Simulation summary

According to ωB97X-D3(BJ), gaseous PHCl (name: chlorohydridophosphorus) has a net Hirshfeld charge on the P atom of 0.10 e, a net Hirshfeld charge on the H atom of -0.01 e, a net Hirshfeld charge on the Cl atom of -0.09 e, an integrated spin density on the P atom (Hirshfeld partitioning) of 0.83, an integrated spin density on the H atom (Hirshfeld partitioning) of 0.03 and an integrated spin density on the Cl atom (Hirshfeld partitioning) of 0.14.
According to transition-state theory on optB88-vdW//r2SCAN+rVV10, the reaction N-H* + MoO2Br2 → N-MoOBr2(OH)* on amorphous Si3N4 with 4.3×10¹⁴ cm⁻² NH2 and 4.3×10¹⁴ cm⁻² NH (in-plane cell area 1.16 nm², pressure of the gas 10 Pa) (remark: r2SCAN+rVV10 missed its lab check on sticking probabilities; a lower path may exist; its edge-sharing tetrahedra may be unusually reactive; one patch of a glass that a learned potential made; the product can fall back, so it assumes a further step that takes 1 s; the product is barely a minimum; the slab has a lower form; with estimated vibrations) has a log10 of the net turnover frequency in s⁻¹ at 150 °C, neglecting competing reactions of -7.1, a log10 of the net turnover frequency in s⁻¹ at 250 °C, neglecting competing reactions of -6.2, a log10 of the net turnover frequency in s⁻¹ at 350 °C, neglecting competing reactions of -7.3 and a log10 of the net turnover frequency in s⁻¹ at 450 °C, neglecting competing reactions of -8.1.
According to ωB97M-V/C-PCM//B3LYP-D4, the aqueous cleavage of the Si-N bond of Si(NH2)2(OH)-NHSiH3 (a cluster model of silicon nitride) by OH⁻ (no further explicit waters, etchant at 1 mol/L, associative path) (remark: this method missed its lab check; with so few waters the separated reactants lie too high, so the etchant seems too reactive) has a Gibbs free energy of the reactant complex relative to the separated reactants at 25 °C of -50.1 kJ/mol, a ΔG at 25 °C from the separated reactants to the first transition state (Si–O bond formation with hydrogen transfer) of 9.6 kJ/mol, a G(adduct intermediate) − G(separated reactants) at 25 °C of -37.3 kJ/mol, a G_rel of transition state 2 (H transfer and Si–N bond rupture, 25 °C, zero at the isolated reactants) of 10.8 kJ/mol and a free energy of the product complex with respect to the isolated reactants at 25 °C of -62.7 kJ/mol.
At the r2SCAN+rVV10 level, wurtzite ZnO with Sr on 25% of the cation sites (stress-free, one quasi-random Zn36Sr12O48 cell, uniform polarization reversal through the layered hexagonal structure) (remark: this method missed its lab check; real films switch at far lower fields) shows an intrinsic coercive field from the maximum slope of the switching path, forward of 20.0 MV/cm and an intrinsic E_c from the steepest slope of the path (backward) of 19.5 MV/cm.